Task: estimate the HISS result for YZrLi2 (Fm-3m) (on the lattice of YZrZn2).
Answer: density of states within about 0.2 eV of the Fermi energy 0.975 states/eV per atom

Q: What does r2SCAN give for Sr3MgO (Pm-3m) (remark: doubtful)?
A: The density of states within about 0.2 eV of the Fermi energy is 0.705 states/eV per atom.

Task: estimate the PBEsol+SOC result for ScZn5 (F-43m).
Answer: density of states within about 0.2 eV of the Fermi energy 0.434 states/eV per atom

Task: estimate the SOGGA result for LaAgMgIn4 (P4/mmm).
Answer: density of states within about 0.2 eV of the Fermi energy 0.423 states/eV per atom